{"formula": "amorphous SiO2 with 4.1 OH per nm²", "case": "reaction O-H* + AlMe2(OiPr) → O-AlMe(OiPr)* + CH4 (AlMe2(OiPr) = isopropoxodimethylaluminium) at a full inhibitor layer of (dimethylamino)trimethylsilane (bound by SiMe3(NMe2) + H* → SiC3H9* + C2H7N; 2.8 per nm²), less one molecule per cell,, 1.45 nm² cell", "xc": "r2SCAN+rVV10", "remark": "an unconfirmed saddle; one patch of a glass that a learned potential made; the slab has a lower form", "q_Bader of the reacting O atom at the transition state [e]": -1.58, "q_Bader of the reacting H atom at the transition state [e]": 0.54, "q_Bader of the reacting Al atom at the transition state [e]": 2.48, "q_Bader of the reacting C atom at the transition state [e]": -0.69}
{"formula": "amorphous Al2O3 with 7.2 OH per nm²", "case": "reaction O-H* + MoCl5 → O-MoCl4* + HCl at a full inhibitor layer of butyl(dimethylamino)dimethylsilane (bound by SiMe2(nBu)(NMe2) + H* → SiC6H15* + C2H7N; 2.7 per nm²), less one molecule per cell,, 1.11 nm² cell", "xc": "r2SCAN+rVV10", "remark": "an unconfirmed saddle; one patch of a glass that a learned potential made; the reference layer relaxed to a lower form; the slab has a lower form", "q_Bader of the reacting O atom at the transition state [e]": -1.27, "q_Bader of the reacting H atom at the transition state [e]": 0.51, "q_Bader of the reacting Mo atom at the transition state [e]": 2.20, "q_Bader of the reacting Cl atom at the transition state [e]": -0.52}
{"formula": "amorphous HfO2 film surface with an areal OH density of 6.7/nm²", "case": "reaction O-H* + Hf(MeCp)2Me2 → O-Hf(MeCp)2Me* + CH4 (Hf(MeCp)2Me2 = dimethylbis(methylcyclopentadienyl)hafnium) at a full inhibitor layer of acetic acid (bound by AcOH + OH* → C2H3O2* + H2O; 6.7 per nm²), less one molecule per cell,, surface cell area 1.19 nm²", "xc": "r2SCAN+rVV10", "remark": "a surface atom is drawn up, over an unknown barrier; an unconfirmed saddle; one patch of a glass that a learned potential made", "q_Bader of the reacting O atom at the transition state [e]": -1.29, "q_Bader of the reacting H atom at the transition state [e]": 0.47, "q_Bader of the reacting Hf atom at the transition state [e]": 2.24, "q_Bader of the reacting C atom at the transition state [e]": -0.45}